DFT results

| compound | symmetry | case | functional | remark | result |
|---|---|---|---|---|---|
| substitutional fluorine impurity (F_O) in amorphous In-Ga-Zn-O of composition In:Ga:Zn = 5:1:3 | - | where the host O had bonds of 1.85 Å to Ga and 1.94 and 1.95 Å to Zn, Fermi level at the bottom of the conduction band, with respect to 1/2 F2 and 1/2 O2 | HISS | a learned potential made the glass; not checked against measurements; one site in one model | formation energy (charge +1) -0.15 eV; formation energy (charge -1) 0.44 eV |
| gaseous InH2(OH)⁻ | - | doublet, anion of: dihydrido(hydroxo)indium | ωB97X-D3(BJ) | - | highest Hirshfeld spin population on one lone H on the central In 0.08; Hirshfeld spin population on the hydroxo ligand 0.07 |
| amorphous Si3N4 with 4.3 F and 4.3 NH per nm² | - | etch step (*N)2SiF2 + H2O(g) → (*N)SiF2(OH) + *NH (H2O breaking the Si-N back bond; once the site has reacted with 1 HF), Si site, starting bonds (Å): F 1.58, F 1.58, N 1.73, N 1.74, cell 1.16 nm² | RPBE//r²SCAN+rVV10 | not checked against measurements; one patch of a glass that a learned potential made; one site of one small amorphous model; the surface is metastable, as it has a lower form | adsorption energy before reaction (negative if bound) -0.16 eV; reaction energy (from the separated reactants to the product, at the best site found) -0.99 eV |
| initially bare NiAl(110), after adsorbing 13.0 H per nm² | - | reaction 1/2 H2(g) → H(surface), 0.92 nm² cell | r²SCAN+rVV10 | this method missed its lab check | mean reaction energy (from zero up to this coverage) -0.28 eV; mean reaction energy (from 8.7 per nm² up to this coverage) -0.09 eV |
| the gas-phase reaction V(NEtMe)4 → VH(NEtMe)3 + MeN=CHMe | - | - | ωB97M(2)//PBE0-D3(BJ) | not checked against measurements | activation enthalpy at 298 K (one step) 188.3 kJ/mol |
| gas-phase reaction between ScBr3 and SiH3 yielding ScBr2 and SiH3Br by abstraction | - | - | transition-state theory with Eckart tunneling on ωB97M-V//ωB97X-D3(BJ) | not checked against measurements; in ωB97M-V at 300 °C it's limited by the products' separation, so only an upper bound; overstated, as the saddle lies below the reactants | log10 of the rate constant in cm³ molecule⁻¹ s⁻¹ (100 °C, high-pressure limit) -12.3; log10 of the rate constant in cm³ molecule⁻¹ s⁻¹ (200 °C, high-pressure limit) -11.7; log10 of the rate constant in cm³ molecule⁻¹ s⁻¹ (300 °C, high-pressure limit) -11.4; log10 of the rate constant in cm³ molecule⁻¹ s⁻¹ (400 °C, high-pressure limit) -11.3 |
| monoclinic HfO2 | P21/c | Zr on Hf's site next to interstitial H, net spin 1 μB at charge 0 and 0 μB at charge -1, in a metastable form at charge 0 | DD-r²SCAN | one charge is never the lowest (negative U); such values missed their lab check | relaxation energy (charge 0, from the geometry of charge -1) 1.74 eV; Huang Rhys factor (charge 0, from the geometry of charge -1) 46; effective phonon energy (charge 0, along the 0/-1 configuration coordinate) 34 meV; relaxation energy (charge -1, from the geometry of charge 0) 2.11 eV; Huang Rhys factor (charge -1, from the geometry of charge 0) 44; effective phonon energy (charge -1, along the 0/-1 configuration coordinate) 45 meV |
| layered hexagonal (held flat) AlN with B on 16.7% of the cation sites, with the dopants filling whole columns along c | - | stress-free, Al40B8N48 cell | r²SCAN+rVV10 | - | volume per cation site 18.35 Å³; c/a ratio 1.366 |
| individual Ca atom on free-standing graphene with a pore-6 defect (six atoms of one ring removed) and 6 N substitutionals on the rim sites | - | at its landing site | r²SCAN+rVV10 | - | Bader charge of Ca 1.70 e; shortest Ca-N distance 2.79 Å |
| single-silanol-terminated (101) surface of α-cristobalite SiO2 with a hydroxyl density of 4.9 nm⁻² | - | etch step (*O)2SnF2 + HCl(g) → (*O)SnClF2 + *OH (HCl breaking the Sn-O back bond; once the site has reacted with 1 HF; Sn in place of the reacting Si atom; the site also has a dative bond to *OH), A_cell = 1.63 nm² | rev-vdW-DF2//r²SCAN+rVV10 | not checked against measurements | reaction energy (from the separated reactants to the product, at the best site found) -1.08 eV |
| splitting of surface-bound CH3CHCH2 into surface-bound CH2CHCH2 and H on the Co/Si-terminated (100) face of CoSi already carrying 15.4 adsorbed silicon atoms per square nanometer | - | slab cell with a surface area of 1.17 nm² | r²SCAN+rVV10//rev-vdW-DF2 | the same calculation in rev-vdW-DF2 missed its lab check on clean surfaces' barriers; the surface itself rearranges; the layer rearranges into a higher form than its reference, and a lower one may exist; the barrier may be too high, as the path starts above the reactants' lowest state; the slab's lower magnetic state isn't used | reverse activation barrier from the separately adsorbed products 1.99 eV |
| aluminum nitride (AlN) | - | H_{i}-H_{i} complex, charge -1, spin 1/2, about C3v symmetry, nucleus: Al with 4 N at 1.87 to 1.90 Å, 3.67 Å from the atom with the most spin, mean of 3 alike | r²SCAN on HSE06 geometries | this charge is never the stable one; the isotropic part lacks core polarization | isotropic ²⁷Al hyperfine coupling a 3.71 MHz; axial ²⁷Al hyperfine coupling b (A∥ = a + 2b) 0.43 MHz |
| polar orthorhombic (Pca21) ZrO2 with Gd on 6.25% of the cation sites and compensating vacancies on 1.56% of the O sites | - | (001) film, εxx = εyy = +2%, single SQS cell (Zr30Gd2O63) | r²SCAN+rVV10 | - | volume per cation site 35.36 Å³; mean polar displacement of the anions from their fluorite sites 0.244 Å; mean in-plane stress (positive if tensile) 7.7 GPa |
| α-alumina | R-3c, no. 167 | Rh_{i} defect, total spin moment of 1 μB in the +2 charge state and 2 μB in the +1 charge state | HISS | this method missed its lab check | transition level above valence band (+2/+1) 4.56 eV; transition level below conduction band (+2/+1) 4.89 eV |
| bare Si(100), with buckled dimers (p(2×2)) | - | band of the Si-N stretch of N bonded to two C and Si (mixed with the motion of the slab's own bonds; symmetric N-C stretch of CH3 bonded to N; one mode per cell) at the reacting site after the step SiMe3(NMe2) → SiMe3* + NMe2*, 1.2 nm² cell | r²SCAN+rVV10 | the product may have lower forms | mean length of the stretching bonds 1.728 Å; Cartesian force constant between the bond's two atoms (along the bond) 20.5 eV/Å²; share of the named motion in the band 51 % |
| iridium (Ir) | Fm-3m, no. 225 | O_{i} migration | RPBE on rescaled r²SCAN geometries | the same calculation in r2SCAN missed its lab check on diffusivities | migration barrier for diffusion in three dimensions (without zero-point energy) 2.22 eV; migration barrier for diffusion in three dimensions (with zero-point energy from r2SCAN) 2.17 eV |